DFT results

Formula & Case & Method & Remark & Result \\
\hline
HCOO(ads) on Ru(0001) with an initial EtCp coverage of 1.9 per nm² & slab cell with a surface area of 1.59 nm² & optB88-vdW//rev-vdW-DF2 & the same calculation in rev-vdW-DF2 missed its lab check on clean surfaces & E$_{form}$ (ref. H$_{2}$O(g), CH$_{4}$(g), H$_{2}$(g)) 0.35 eV \\
hydrogen interstitial in the subsurface region of tetragonal MoSi$_{2}$(112) (Si-terminated) & H coverage of 1.2 atoms/nm², most favorable site 2.15 to 4.3 Å beneath the surface & r²SCAN+rVV10 on rescaled rev-vdW-DF2 geometries & the same calculation in rev-vdW-DF2 missed its lab check on pure metals & ΔE$_{abs}$ for ½ H$_{2}$(g) → H(abs) (exothermic negative) 0.96 eV; energy relative to the H adatom 1.60 eV \\
first transition state (TS1) along the pathway by which HCl breaks the Zr–O bond of Zr(OH)$_{3}$-OZr(OH)$_{3}$ (a cluster representing ZrO$_{2}$) in water & 3 further explicit waters, etchant at 1 mol/L, its parts already together, a path on which the metal first binds the new group; at this point: Zr-Cl forms & B3LYP-D4/C-PCM & - & zirconium–oxygen separation along the bond to the leaving group 2.134 Å; absolute value of the imaginary frequency 64 cm-1; internuclear distance of the nascent Zr–Cl bond 3.336 Å; ∠(forming bond, bond to LG) 77 deg \\
a-InGaZnO (In:Ga:Zn = 1:2:1) & Ga atom (neighbours O at 1.86, 1.94, 1.97 and 2.14 Å; H at 1.61 Å; nearest metal Ga at 2.94 Å; 1.61 Å from the defect) at an O vacancy holding one H (charge +1; as H on metal; the missing O was bonded to 3 Ga; nearest metals Ga at 1.9 Å, Ga at 2.3 Å, Ga at 2.3 Å, Zn at 2.5 Å and Ga at 3.4 Å) & HSE06 ΔSCF on r²SCAN geometries & not checked against measurements; a learned potential made the glass; without the cell's charged background, about 0.2 eV higher per unit of positive charge & ΔE$_{B}$(Ga 2p) with respect to the pristine-film Ga average -0.37 eV \\
perovskite SrTiO$_{3}$:Hf (5 Hf_Ti per 8 f.u.) & single SQS, zero stress, space group P1, pseudocubic axes with a ≤ b ≤ c & PBEsol on r²SCAN+rVV10 geometries & this method missed its lab check & ion-clamped dielectric constant in the a direction 4.89; ε$_{∞}$ along b 4.90; cc component of the high-frequency dielectric tensor ε$_{∞}$ 5.00 \\
amorphous In-Ga-Zn oxide (In:Ga:Zn = 1:3:2) & 24 Zn atoms, defect-free, quenched sample 2 & r²SCAN & not checked against measurements; a learned potential made the glass & atom-to-atom spread (1σ) of the initial-state Zn 1s shift 0.30 eV; minimum initial-state ΔBE(Zn 1s) referenced to the average BE -0.52 eV; max. initial-state Zn 1s BE shift (vs. the mean of these Zn atoms) 0.54 eV \\
gaseous InMe(OSiH3) & name: methyl(siloxo)indium & ωB97M-V//ωB97X-D3(BJ) & - & In 5s character of the added electron's orbital in the geometry-optimised anion 32 %; In 5p character of the added electron's orbital in the geometry-optimised anion 29 %; C 2p character of the added electron's orbital in the geometry-optimised anion 25 %; proportion of the added electron's orbital lying outside the occupied shells of the free atoms at the optimized anion geometry 5 %; rms radius of the added electron's orbital at the anion equilibrium geometry 2.1 Å \\
[Au(C$_{3}$H$_{4}$N$_{2}$)(OH)] dissolved in water & linear, singlet, ligand bound by 1 ring N, protonated at ring N; ligand, in any protonation state: pyrazole & ωB97M-V/SMD//B3LYP-D4 with 12 explicit outer waters & - & total intrinsic atomic orbital (IAO) charge on the outer waters -0.08 e \\